{"compound": "Ni2SnCuIn2", "space_group": "P-6m2", "method": "GGA-PBEsol", "density of states N(E) averaged over approximately EF ± 0.2 eV [states/eV per atom]": 0.600}
{"compound": "tetragonal Ba3LaCu4", "space_group": "No. 123", "system": "lattice fixed to that of Ba3LaAu4", "method": "GGA-PBEsol", "density of states N(E) averaged over approximately EF ± 0.2 eV [states/eV per atom]": 0.948}